compound & symmetry & case & functional & remark & ΔE_f [eV per atom] & measured \\
\hline
orthorhombic KSrVO4 (potassium strontium vanadate) & #62 & - & AM05 & doubtful: it includes the strain energy of another functional's geometry & -2.73 & - \\
ScGaIn2O6 & R3 & - & DFT-PBEsol & - & -2.20 & - \\
TiSnSe4 & Imma & - & DFT-PBEsol & - & -0.68 & - \\
rhombohedral GaTlSeTe & #160 & freestanding sheet, 1 layer & PBE+D3(BJ) & - & -0.13 & - \\
cubic intermetallic Co3Au & #221 & - & DFT-PBE & doubtful: it includes the strain energy of another functional's geometry & 0.21 & - \\
MnP-type IrSi & Pnma & - & DFT-PBEsol & - & -0.73 & formation enthalpy -133.89 kJ/mol, or -0.69383 eV/atom \\
hexagonal tantalum vanadium nitride Ta5VN6 & #174 & - & DFT (LDA) & - & -1.52 & - \\
orthorhombic ordered W0.5Mo0.5N & #44 & - & DFT-PBEsol & - & -0.42 & - \\